| Crystal | Case | Theory | Remark | Isotropic ²⁹Si hyperfine coupling a [MHz] | Axial ²⁹Si hyperfine coupling b (A∥ = a + 2b) [MHz] |
|---|---|---|---|---|---|
| 4H-SiC | Ni atom occupying a Si lattice site, 4H polytype, charge +1, spin 1/2, on the hexagonal site of Si, about Cs symmetry, nucleus: Si with 4 C at 1.87 to 1.89 Å, 3.13 Å from the atom with the most spin, mean of 2 alike | DD-PBE0 on HSE06 geometries | the isotropic part lacks core polarization | -12.5 | -2.14 |
| Si | Cd in an interstitial position, charge +1, spin 1/2, about Td symmetry, nucleus: Si with 4 Si at 2.35 to 2.36 Å, 4.72 Å from the atom with the most spin, mean of 4 alike | PBEsol on HSE06 geometries | this charge is never the stable one; probably depends on the cell's size; the isotropic part lacks core polarization | -21.1 | -0.22 |
| beta-Si3N4 | H in an interstitial position complexed with a N vacancy defect, charge -3, spin 1/2, on the N site with 3 Si at a mean 1.74 Å, about Cs symmetry, nucleus: Si with 1 H at 1.57 Å, 3 N at 1.96 to 2.06 Å and 2 Si at 2.38 Å, with the most spin | PBEsol on HSE06 geometries | the isotropic part lacks core polarization | -785 | -7.36 |
| α-quartz SiO2 | Ge atom occupying a Si lattice site complexed with a C atom occupying a Si lattice site, charge -1, spin 1/2, about C1 symmetry, nucleus: Si with 4 O at 1.58 to 1.63 Å, 3.25 Å from the atom with the most spin | DD-PBE0 on HSE06 geometries | this charge is never the stable one; the isotropic part lacks core polarization | -25.5 | -1.39 |